Simulation summary

formula; case; method; lower bound on the transition state's imaginary frequency [cm-1]
Si(100)-(2×1), with one H on each dimer atom; "etch step (*Si)2(*SiH)SnF + HF(g) + H2O(g) → (*Si)(*SiH)SnF2 + *SiH + H2O(g) (HF breaking the Sn-Si back bond, with H2O as the proton's relay; Sn in place of the reacting Si atom), 1.18 nm² cell"; r2SCAN+rVV10; 1056